Simulation summary

gaseous SnCl4(PH3) (name: tetrachloro(phosphine)tin) was studied in ωB97M-V//ωB97X-D3(BJ), where its Cl 3p AO contribution to the excess-electron MO (fragmented anion) equals 48 %, its Sn 5s AO contribution to the excess-electron MO (fragmented anion) equals 36 %, its Sn 5p AO contribution to the excess-electron MO (fragmented anion) equals 11 % and its RMS radius of the excess-electron orbital in the fragmented anion equals 2.3 Å.